Computed values

Ga substituting for Si (site 1 of 2) in MoSiC2 [P3m1] (12.5% Ga) was studied in r²SCAN, where its lattice constant a equals 3.142 Å, its lattice constant c equals 10.95 Å, its mean distance from the doped site to its 4 nearest neighbours equals 2.011 Å and its change in volume per atom equals 1.223 %.
The (11-20) surface of InAlAsSb [P3m1] (8.6 Å film) was studied in MACE-MPA-0 (machine-learned potential), where its surface energy equals 0.44 J/m².
Within r²SCAN, CsRbTl2Cl6 [F-43m] is found to have a volume of 34.5 Å³ per atom.
A15 Ti₃Ir [Pm3̄n] was studied in GGA-PBE, where its lattice constant a equals 5.016 Å. Measurements on it find a = 5 Å (A15).
The (001) surface of cerussite (PbCO3) [Pnma] (17.1 Å film) was studied in GGA-PBE, where its electron affinity equals 2.64 eV.
Within r²SCAN, the (110) chalcopyrite CuGaSe₂ surface (slab thickness = 3.9 Å) is found to have a computed band gap of 2.31 eV. Experiment gives bulk CuGaSe2 (chalcopyrite, I-42d) a band gap of 1.67 eV (direct).
trigonal LiInTe₂ [P3m1] was studied in PET-OMat-S (machine-learned potential) (remark: without LO-TO splitting), where its highest zone-center phonon equals 348 cm⁻¹.
Within MACE-MPA-0 (machine-learned potential), rhombohedral Hf₃Zr₂C₂N₃ [R3m] is found to have a bulk modulus of 273 GPa.